Simulation summary

compound & space group & system & method & remark & result & experiment \\
\hline
HfTiN & Cmmm, orthorhombic & B-on-N substitution (next to 4 Hf and 2 Ti), substitution level 1/8 & PBE & - & cell parameter a 7.066 Å; b-axis lattice constant 7.582 Å; length of lattice vector c 3.183 Å; average of the 6 shortest interatomic distances from the doping site 2.256 Å; relative change in mean atomic volume 1.938 % & - \\
GeSi2 & Cm & As substituting for Ge (site 4 of 4), 1 in 12 & r2SCAN & doubtful: it includes the strain energy of another functional's geometry & substitutional energy 0.55 eV & - \\
gallium arsenide (110) surface & - & film thickness 6.1 Å & r2SCAN & - & E_vac − E_CBM 4.74 eV & electron affinity 4.07 eV (single crystal, (110) face, photoelectric threshold minus gap) \\
Hf5ScFeSb2 & Amm2, orthorhombic & - & PBEsol & - & calculated band gap Eg 0.00 eV & - \\
NiAs-type PtSb (10-10) surface & - & film thickness 3.7 Å & WC & - & vacuum work function 5.08 eV & - \\
zirconia & - & slab model of the (100) surface, ~10 Å thick, outermost O replaced by S & PBEsol & - & mean distance to the closest neighbouring atom 2.108 Å; thickness excluding van der Waals radii 10.96 Å; minimum distance d_min from a substitution site to any atom in the rest of the slab 2.419 Å & - \\
rutile hafnium oxide (100) surface & - & film thickness 12.1 Å & PET-MAD-S 1.6 (machine-learned potential) & - & surface formation energy 1.56 J/m^2 & - \\
tantalum arsenide (100) surface & I4_1md, tetragonal & film thickness 3.5 Å & HSE06 & - & E_vac − E_CBM 4.65 eV & - \\
Ga6P5As (100) surface & C2, monoclinic & film thickness 5.9 Å & HSE06@PBE & - & calculated band gap Eg 1.00 eV & - \\
epsilon-iron monosilicide (001) surface & P2_13, cubic & film thickness 6.6 Å & PBEsol & - & magnetic moment per atom 0.33 Bohr magnetons per atom & - \\
TaWSe4 & P-6m2, hexagonal & neutral vacant Ta site, 24 atoms per supercell, pure elements as reference & PET-OMAD-S (machine-learned potential) & doubtful: it includes the strain energy of another functional's geometry & E_form 4.30 eV & - \\
TaNbN (100) surface & P4/nmm, tetragonal & film thickness 6.2 Å & PBE & - & density of electronic states g(E) within roughly 0.2 eV on either side of the Fermi level 0.792 states/eV per atom & - \\